DFT results

AlTi₄C₂O in P-6m2 by r²SCAN => mean density of states in a window of roughly ±0.2 eV centred on E_F 0.360 states/eV per atom, VRH shear modulus G 140.3 GPa, VRH Young's modulus 334.9 GPa, c11 390.3 GPa, c12 82.72 GPa, c13 82.99 GPa
Al₅AgCu₄ in P4/mmm, -1.2% axial strain in the [110] direction by r2SCAN+SOC => mean density of states in a window of roughly ±0.2 eV centred on E_F 0.305 states/eV per atom
Ni₅Ti in Cmmm, -0.75% (001) biaxial strain by DFT-LDA => mean density of states in a window of roughly ±0.2 eV centred on E_F 1.001 states/eV per atom
MoBr₃ in Pm-3m by DFT-LDA (remark: not the ground state; doubtful) => mean density of states in a window of roughly ±0.2 eV centred on E_F 1.248 states/eV per atom, Fermi velocity averaged over the Fermi surface 4.046 10⁵ m/s, highest spin moment of any atom 0.000 Bohr magnetons